Computed values

formula, space group, theory, elastic constant (C45) [GPa], elastic constant (C46) [GPa], elastic constant (C56) [GPa]
C10H14MnN8O2, P-1, r2SCAN+rVV10, 1.1, -1.6, 2.4